[PBEsol+DMFT at 600 K with a fixed double counting] antiperovskite Mn3SnN, double counting: fixed, kelvin: 600: DMFT magnetic-ion character of the band-edge states (lesser of the two edge values, 0 if there is no gap or a broad band defines it) = 0.0 %
[PBEsol+DMFT at 600 K] rhombohedral chromium silicon telluride [R-3], double counting: following, kelvin: 600: DMFT magnetic-ion character of the band-edge states (lesser of the two edge values, 0 if there is no gap or a broad band defines it) = 9 %
[PBEsol+DMFT at 600 K] tetragonal Li4FeSb2 [P4_122], double counting: following, kelvin: 600: DMFT magnetic-ion character of the band-edge states (lesser of the two edge values, 0 if there is no gap or a broad band defines it) = 44 %
[PBEsol+DMFT at 600 K] LaMnO3 [R-3c], double counting: following, kelvin: 600: DMFT magnetic-ion character of the band-edge states (lesser of the two edge values, 0 if there is no gap or a broad band defines it) = 0.0 %
[PBEsol+DMFT at 600 K with a fixed double counting] orthorhombic VMnGe [Pnma], double counting: fixed, kelvin: 600: DMFT magnetic-ion character of the band-edge states (lesser of the two edge values, 0 if there is no gap or a broad band defines it) = 0.0 %
[PBEsol+DMFT at 600 K with a fixed double counting] cubic Fe3GaH [Pm-3m], double counting: fixed, kelvin: 600: DMFT magnetic-ion character of the band-edge states (lesser of the two edge values, 0 if there is no gap or a broad band defines it) = 0.0 %
[PBEsol+DMFT at 600 K] infinite-layer LaNiO2, double counting: following, kelvin: 600: DMFT magnetic-ion character of the band-edge states (lesser of the two edge values, 0 if there is no gap or a broad band defines it) = 0.0 %
[PBEsol+DMFT at 600 K with a fixed double counting] cubic CoRh2Zn [Fm-3m], double counting: fixed, kelvin: 600: DMFT magnetic-ion character of the band-edge states (lesser of the two edge values, 0 if there is no gap or a broad band defines it) = 0.0 %